Computed values

K3TcO2(CN)4 [P-1] / DFT-r2SCAN / density: 2.18 g/cm^3 / crystal binding energy relative to isolated atoms: 5.16 eV/atom
Li2ThTeO6 [P42/m] / DFT-r2SCAN / density: 6.28 g/cm^3 / E_compound − E_competing phases: 56 meV/atom / crystal binding energy relative to isolated atoms: 5.22 eV/atom